First-principles data

ferroelectric orthorhombic HfO2, strontium on the hafnium site, charge -1, spin 1/2, about C1 symmetry, nucleus: Hf with 7 O at 2.02 to 2.24 Å, 2.08 Å from the atom with the most spin | r²SCAN on HSE06 geometries (remark: this charge is never the stable one; the electron may be partly the host's own) | net spin on the atom (in its Voronoi cell) -0.012 electrons